Computed values

compound; space group; method; result
KAgCr2O7; Pnma, No. 62; DFT (r2SCAN); "electrons per atom (filled shells, K 3p) 6.0; band centre from the valence band top (filled shells, K 3p) -11.69 eV; electrons per atom (filled shells, Ag 4d) 9.7; band centre from the valence band top (filled shells, Ag 4d) -1.88 eV; electrons per atom (filled shells, Cr 3d) 3.9; band centre from the valence band top (filled shells, Cr 3d) -4.69 eV"
niobium digermanide (NbGe2); Fddd, No. 70; DFT (r2SCAN); "electrons per atom (filled shells, Nb 4d) 4.5; band centre from the Fermi level (filled shells, Nb 4d) -2.72 eV; electrons per atom (filled shells, Ge 4s) 1.3; band centre from the Fermi level (filled shells, Ge 4s) -9.06 eV; electrons per atom (filled shells, Ge 4p) 2.6; band centre from the Fermi level (filled shells, Ge 4p) -4.18 eV"
potassium selenate tellurate (K2(H6TeO6)(SeO4)); C2/c, No. 15; DFT (r2SCAN); "electrons per atom (filled shells, K 3p) 6.0; band centre from the valence band top (filled shells, K 3p) -10.48 eV; electrons per atom (filled shells, H 1s) 0.3; band centre from the valence band top (filled shells, H 1s) -5.72 eV; electrons per atom (filled shells, Te 5s) 0.8; band centre from the valence band top (filled shells, Te 5s) -9.95 eV"
BaPt2P2; P4/nmm, No. 129; DFT (r2SCAN); "electrons per atom (filled shells, Ba 5p) 6.0; band centre from the Fermi level (filled shells, Ba 5p) -13.53 eV; electrons per atom (filled shells, Pt 5d) 8.9; band centre from the Fermi level (filled shells, Pt 5d) -4.06 eV; electrons per atom (filled shells, P 3p) 3.8; band centre from the Fermi level (filled shells, P 3p) -4.35 eV"
Tl3Cr2PaS6; C2/m, No. 12; DFT (r2SCAN); "electrons per atom (filled shells, Tl 6s) 1.7; band centre from the Fermi level (filled shells, Tl 6s) -5.85 eV; electrons per atom (filled shells, Tl 6p) 1.1; electrons per atom (filled shells, Cr 3d) 4.7; band centre from the Fermi level (filled shells, Cr 3d) -3.28 eV; electrons per atom (filled shells, Pa 6d) 2.7"
Cu2NpRuO8; Cmmm, No. 65; r2SCAN+U; "electrons per atom (filled shells, Ru 4d) 5.5; band centre from the valence band top (filled shells, Ru 4d) -4.58 eV; electrons per atom (filled shells, O 2p) 4.7; band centre from the valence band top (filled shells, O 2p) -3.44 eV"
LaYZr2; P4mm, No. 99; DFT (r2SCAN); "electrons per atom (filled shells, Zr 4d) 3.1; band centre from the Fermi level (filled shells, Zr 4d) -1.04 eV"
Rb2CuVTe4; Fddd, No. 70; r2SCAN+rVV10; "electrons per atom (filled shells, Rb 4p) 6.0; band centre from the valence band top (filled shells, Rb 4p) -11.25 eV; electrons per atom (filled shells, Cu 3d) 9.8; band centre from the valence band top (filled shells, Cu 3d) -2.43 eV; electrons per atom (filled shells, V 3d) 3.9; band centre from the valence band top (filled shells, V 3d) -1.89 eV"
SrMg3Pd; P21/m, No. 11; DFT (r2SCAN); "electrons per atom (filled shells, Pd 4d) 9.7; band centre from the Fermi level (filled shells, Pd 4d) -3.06 eV"
Li2AlO(BO3); P21/c; DFT (r2SCAN); "electrons per atom (filled shells, Al 3p) 0.7; band centre from the valence band top (filled shells, Al 3p) -3.44 eV; electrons per atom (filled shells, B 2p) 1.1; band centre from the valence band top (filled shells, B 2p) -4.08 eV; electrons per atom (filled shells, O 2p) 5.2; band centre from the valence band top (filled shells, O 2p) -2.32 eV"
CuCr2Se4; Fd-3m; DFT (r2SCAN); "electrons per atom (filled shells, Cu 3d) 9.6; band centre from the Fermi level (filled shells, Cu 3d) -2.26 eV; electrons per atom (filled shells, Cr 3d) 4.8; band centre from the Fermi level (filled shells, Cr 3d) -2.13 eV; electrons per atom (filled shells, Se 4p) 4.6; band centre from the Fermi level (filled shells, Se 4p) -3.08 eV"
Y6Te3Se2S; C2/m, No. 12; r2SCAN+rVV10; "electrons per atom (filled shells, Y 4d) 2.2; electrons per atom (filled shells, Te 5s) 1.6; band centre from the Fermi level (filled shells, Te 5s) -12.64 eV; electrons per atom (filled shells, Te 5p) 4.6; band centre from the Fermi level (filled shells, Te 5p) -4.23 eV; electrons per atom (filled shells, Se 4p) 4.6"
Tl2TbBiSe4; P2/m, No. 10; r2SCAN+rVV10; "electrons per atom (filled shells, Bi 6p) 2.2; electrons per atom (filled shells, Se 4p) 4.6; band centre from the valence band top (filled shells, Se 4p) -2.54 eV"
K4CdBi2; C2221, No. 20; r2SCAN+rVV10; "electrons per atom (filled shells, K 3p) 6.0; band centre from the valence band top (filled shells, K 3p) -14.80 eV; electrons per atom (filled shells, Cd 4d) 10; band centre from the valence band top (filled shells, Cd 4d) -8.68 eV; electrons per atom (filled shells, Bi 6s) 1.8; band centre from the valence band top (filled shells, Bi 6s) -9.68 eV"
Ba4PbAt4; C2/m, No. 12; r2SCAN+rVV10; "electrons per atom (filled shells, Ba 5p) 6.0; band centre from the valence band top (filled shells, Ba 5p) -14.46 eV; electrons per atom (filled shells, Pb 6s) 1.8; band centre from the valence band top (filled shells, Pb 6s) -7.44 eV; electrons per atom (filled shells, Pb 6p) 4.6; band centre from the valence band top (filled shells, Pb 6p) -0.53 eV"
Nb5WMo6; Immm, No. 71; DFT (r2SCAN); "electrons per atom (filled shells, Nb 4d) 4.2; band centre from the Fermi level (filled shells, Nb 4d) -2.20 eV; electrons per atom (filled shells, W 5d) 4.8; band centre from the Fermi level (filled shells, W 5d) -2.54 eV; electrons per atom (filled shells, Mo 4d) 5.2; band centre from the Fermi level (filled shells, Mo 4d) -2.16 eV"